First-principles data

r2SCAN+rVV10 predicts that Rb4 Te4 V1 (#137) has an electron mass (in the ab plane) of 4.6 m_e and an electron mass (along c) of 6.9 m_e.

r2SCAN meta-GGA predicts that Pd9 Sn1 Y2 (#123) has a shear modulus of 58.1 GPa, a Young's modulus of 154 GPa, a Poisson ratio of 0.32, a density of 10.3 g/cm³, a hydrostatic bulk modulus of 146 GPa and a universal anisotropy index of 0.36.